Calculated properties

- Sc2BiSbO8 (Immm): GGA-PBEsol hole effective mass m$_h$* harmonically averaged over directions 1.590 mₑ, G$_{VRH}$ 81.05 GPa, VRH Young's modulus 210.0 GPa, highest zone-center phonon frequency of the computed cell 710.7 cm⁻¹, E$_{mix}$ (ref. ScBiO$_4$ and ScSbO$_4$, both Cmmm) 1.644 meV per atom, Poisson's ratio from the Hill-averaged bulk and shear moduli 0.295
- Hf2NbMoC4 (R3m), (11-20) surface, 4.8 Å film: MACE-MPA-0 (machine-learned potential) surface energy γ 2.8 J m-2
- perovskite calcium ruthenium trioxide: r²SCAN density of states within about 0.4 eV of the Fermi energy 0.325 states/eV per atom, spin polarisation near the Fermi level -93.68 %, maximum spin magnetic moment on a single atom 1.262 μ_B
- VSe$_2$H, neutral vacancy on the H sublattice in a sheet, cell size N$_{atoms}$ = 48: r²SCAN out-of-plane distance between the outermost atoms 3.378 Å, average outward movement of the atoms coordinating the defect site 0.089 Å, largest host-atom relaxation distance 0.089 Å
- intermetallic Ti$_3$Ru$_3$Ni$_2$Al$_2$ (No. 38), (010) surface, 8.3 Å thick: r²SCAN calculated E$_{gap}$ 0.0 eV
- titanium nitride Ti$_4$N$_3$ (No. 139), (100) surface, 10.4 Å thick: r²SCAN average distance from each atom to its closest neighbor 2.043 Å, vertical distance between the film's topmost and bottommost nuclei 8.632 Å, shortest interatomic distance 1.989 Å
- rock-salt GaP (Fm-3m), (001) surface, 5.1 Å film: GGA-PBEsol density of states within about 0.2 eV of the Fermi energy 0.594 states/eV per atom
- thallium cadmium bismuth antimonide Tl$_6$Cd$_2$BiSb (No. 6): SevenNet-0 (machine-learned potential) (remark: doubtful: it relaxed to a cell whose proportions differ from the given one's by over 8%) incompressibility 25 GPa